First-principles data

According to DFT (LDA), SrCaLi2Sn2 (P-3m1) has a near-Fermi-level density of states (DOS, window half-width ≈ 0.2 eV) of 0.552 states/eV per atom.
At the SCAN+rVV10 level, Mg₂SbN (R-3m) shows a near-Fermi-level density of states (DOS, window half-width ≈ 0.2 eV) of 0.121 states/eV per atom.
At the r2SCAN+D3(BJ) level, PtPO2F6 (Cmmm) shows a near-Fermi-level density of states (DOS, window half-width ≈ 0.2 eV) of 0.383 states/eV per atom, a spin polarisation of the electronic states near the Fermi level of -96.85 % and a largest atomic spin magnetic moment of 0.393 μB.
According to WC, Hf₂ZnGa₃ (R-3m) has a near-Fermi-level density of states (DOS, window half-width ≈ 0.2 eV) of 0.393 states/eV per atom.